Computed values

Calculations on interstitial Au in GaAl7N8 (space group Cm) (an ordered alloy) with r2SCAN (remark: this charge state isn't settled) yield a distance from the Au atom to its nearest neighbour, N (charge +2) of 1.92 Å.
Calculations on interstitial Au in YAl3N4 (space group Cm) (an ordered alloy) with HSE06 (remark: the guest may have taken a host atom's site; this charge state isn't settled) yield a distance from the Au atom to its nearest neighbour, N (charge -2) of 2.40 Å and a distance from the Au atom to its nearest neighbour, N (charge -3) of 2.45 Å.